Simulation summary

[r²SCAN] Sc4Ru2Cu (R-3m): Sc 3d orbital occupancy per atom = 1.8, normalized first moment of the occupied Sc 3d projected density of states about EF = -1.86 eV, Ru 4d orbital occupancy per atom = 7.7, normalized first moment of the occupied Ru 4d projected density of states about EF = -1.98 eV, Cu 3d orbital occupancy per atom = 9.7, normalized first moment of the occupied Cu 3d projected density of states about EF = -3.45 eV
[r²SCAN+rVV10] Sr3SiH2 (Cmcm): E above hull = 55 meV per atom, cohesive energy Ec = 3.08 eV atom⁻¹, calculated density = 3.25 g/cm³
[r²SCAN] ZnGa4Al2 (P21/m): interband part of Im ε(ω) at a photon energy of 3 eV = 9.5, interband part of Im ε(ω) at a photon energy of 5 eV = 2.0
[HSE06] NiFeCl5 (C2/c): calculated minimum direct band gap = 2.50 eV
[r²SCAN] Zr6CrRu5 (Immm): Zr 4d orbital occupancy per atom = 2.9, normalized first moment of the occupied Zr 4d projected density of states about EF = -2.79 eV, Cr 3d orbital occupancy per atom = 5.0, normalized first moment of the occupied Cr 3d projected density of states about EF = -2.26 eV, Ru 4d orbital occupancy per atom = 7.4, normalized first moment of the occupied Ru 4d projected density of states about EF = -2.79 eV
[r²SCAN+U] W2O2(PO4)(P2O7) (P-1): hole effective mass along a = 2.7 m_0
[HSE06] TlNpO2(CO3) (P63/mmc): calculated minimum direct band gap = 4.10 eV
[r²SCAN] Sr2FeAlO6 (Fm-3m): site-averaged Fe spin moment (incl. induced contributions) = 2.96 Bohr magnetons
[r²SCAN] LaCo6Zn6 (Immm): ρλ along the worst axis = 28.6 ×10⁻¹⁶ Ω m², degree of transport spin polarisation = 69 %
[r²SCAN] CaAgP (P4/nmm): electron effective mass = 0.64 m_0
[r²SCAN with spin–orbit coupling] Cs3HIBr (P21/m): energy separation of the spin-split valence bands = 0.00 meV, valence-band spin-splitting coefficient α = 0.00 eV Å, CB spin splitting = 0.00 meV, conduction band spin splitting parameter αc = 0.00 eV Å
[r²SCAN] Li4OsH6 (R-3c): electron mass m* in the basal (ab) plane = 0.78 m_0, me*[001] = 0.79 m_0
[r²SCAN] K2UZrO6 (Fm-3m): mean K Bader volume = 17.4 Å³, mean U Bader volume = 14.0 Å³, mean Zr Bader volume = 10.2 Å³, mean O Bader volume = 14.7 Å³
[r²SCAN] Ca2ZnBiN (P4/mmm): N(EF) with SOC = 0.12 per eV per atom
[r²SCAN] Sc2PtAl8 (P4/mmm): interband part of Im ε(ω) at a photon energy of 3 eV = 17, interband part of Im ε(ω) at a photon energy of 5 eV = 9.4
[r²SCAN] FeIr3Al4 (P4/mmm): shear modulus of elasticity = 146 GPa, E-modulus = 364 GPa, Poisson's ratio ν = 0.25, calculated density = 11.9 g/cm³, bulk modulus −V(∂P/∂V) = 240 GPa, universal anisotropy index (5G_V/GR + KV/KR − 6) = 0.00
[r²SCAN] Sc2AgAuSn2 (Pm), 119Sn Mössbauer spectrum: average Mössbauer isomer shift (IS) referenced to CaSnO3 or SnO2 = 1.66 mm/s
[r²SCAN] RbTl2AlF6 (R-3m): electron mass m* in the basal (ab) plane = 0.58 m_0, me*[001] = 0.61 m_0
[r²SCAN+rVV10] RbTh2Se6 (Immm): energy width ΔE of the hyperbolic window = 1.53 eV, mean imaginary part of the interband dielectric function from 800 to 2500 nm = 0.03
[r²SCAN+rVV10] FrAs4O6Cl (P6/mmm): atomic volume = 19.2 A^3/atom
[r²SCAN] TiMnCu4Al2 (P4/mmm): shear modulus of elasticity = 59.5 GPa, E-modulus = 156 GPa, Poisson's ratio ν = 0.31, calculated density = 6.46 g/cm³, bulk modulus −V(∂P/∂V) = 138 GPa, universal anisotropy index (5G_V/GR + KV/KR − 6) = 3.0
[r²SCAN+rVV10] BaAg2SiTe2S2 (C2): nearest-neighbour bond length d(Si–S) = 2.11 Å, nearest-neighbour bond length d(Si–Te) = 2.53 Å, nearest-neighbour bond length d(Ag–Te) = 2.68 Å, nearest-neighbour bond length d(Ag–S) = 2.70 Å, nearest-neighbour bond length d(Ba–S) = 3.28 Å
[r²SCAN] CuAu4In4 (I-42m): nearest-neighbour bond length d(Cu–Au) = 2.55 Å, nearest-neighbour bond length d(Cu–In) = 2.68 Å
[r²SCAN] Hf6Zn5Ga (Immm): unscreened plasma frequency = 3.19 eV, rms electron group velocity at EF = 4.03 ×10⁵ m/s, resistivity–mean free path product (ρλ) = 20.9 ×10⁻¹⁶ Ω m², ħω_p,min = 3.08 eV, highest plasma frequency ωp in any direction = 3.36 eV, ρλ product along the best axis = 19.0 ×10⁻¹⁶ Ω m²
[r²SCAN] Cu2Ag (I4/mmm): interband part of Im ε(ω) at a photon energy of 3 eV = 4.7, interband part of Im ε(ω) at a photon energy of 5 eV = 5.0
[r²SCAN+rVV10] SrAu2GeS4 (I222): bulk-to-shear modulus ratio = 3.36, vl = 2.88 km s⁻¹, transverse speed of sound = 1.33 km s⁻¹, Debye sound velocity vD = 1.50 km s⁻¹, Debye temperature = 156 K, minimum phonon thermal conductivity = 0.37 W m⁻¹ K⁻¹
[r²SCAN] Ta2Mn3Ni (R-3m): average net Bader charge per Ta atom = 0.68 e, average net Bader charge per Mn atom = -0.14 e, average net Bader charge per Ni atom = -0.93 e
[r²SCAN with spin–orbit coupling] C10H7N3 (P-1): energy separation of the spin-split valence bands = 0.00 meV, valence-band spin-splitting coefficient α = 0.00 eV Å, CB spin splitting = 0.00 meV, conduction band spin splitting parameter αc = 0.00 eV Å
[r²SCAN+rVV10] Y4MgTe5 (I4/m): ρλ along the worst axis = 28.9 ×10⁻¹⁶ Ω m²
[r²SCAN] BaAg2ZrF8 (P2/m): pressure coefficient of the band gap dE_g/dP = 3.0 meV/GPa, calculated band gap volume deformation potential = -0.10 eV, calculated direct-gap volume deformation potential aV = -0.14 eV, bulk modulus −V(∂P/∂V) = 34.5 GPa
[r²SCAN+rVV10] Rb3Ac2NpS6 (C2/m): E above hull = 6 meV per atom, cohesive energy Ec = 4.89 eV atom⁻¹, calculated density = 5.05 g/cm³, formation enthalpy with spin-orbit coupling = -2.072 eV atom⁻¹
[r²SCAN] Hf6MoPt (I4/mmm): wavelength of the reflectance dip = 600 nm, R_min at the reflectivity dip = 50 %